mBEEF predicts that a neutral missing Bi atom (VBi) (site 2 of 3) in MgBi4O8 (P-1) (26-atom cell, from the pure elements) (remark: doubtful: it includes the strain energy of another functional's geometry) has a formation energy of 5.5 eV.
r2SCAN+D3(BJ) gives a neutral As-on-P antisite (site 1 of 2) in In2PAs (Cm) (32-atom cell, from the pure elements) a formation energy of 0.0 eV.
r2SCAN predicts that neutral vanadium on the Hf site in Hf2V3Rh (R-3m) (24-atom cell, from the pure elements) has a formation energy of 1.1 eV.
PBEsol predicts that a neutral missing Mg atom (VMg) (site 1 of 3) in SrMg5Y4 (P4/mmm) (40-atom cell, from the pure elements) has a formation energy of 1.6 eV.
r2SCAN+D4 gives a neutral missing Lu atom (VLu) (next to 2 S and 4 Se) in Lu4Se3S (Pm-3m) (32-atom cell, from the pure elements) a formation energy of -0.3 eV.
HSE06 gives neutral In on the Sb site (InSb) in Au4InSb (P2/c) (24-atom cell, from the pure elements) (remark: doubtful: it includes the strain energy of another functional's geometry) a formation energy of -0.6 eV.
LDA predicts that neutral H at an interstitial site (H_i) in SnSSe (R3m) (24-atom cell, from the pure elements) has a formation energy of -0.1 eV.
r2SCAN+D3(BJ)-ATM predicts that a neutral missing F atom (VF) in scandium oxyfluoride (Fddd) (48-atom cell, from the pure elements) has a formation energy of 6.5 eV.
TM gives neutral Cr on the Co site (CrCo) in Nb2Cr3Co (R-3m) (24-atom cell, from the pure elements) (remark: doubtful: it includes the strain energy of another functional's geometry) a formation energy of 0.3 eV.
PBEsol gives a neutral missing Zr atom (VZr) in ZrTiGeSi3 (C2221) (36-atom cell, from the pure elements) a formation energy of 4.0 eV.
r2SCAN predicts that neutral N at an interstitial site (N_i) in Ir2InO6 (P-31m) (27-atom cell, from the pure elements) has a formation energy of 3.0 eV.
PBEsol gives a neutral native Cu interstitial (Cu_i) in KCuS (P63/mmc) (24-atom cell, from the pure elements) a formation energy of 3.0 eV.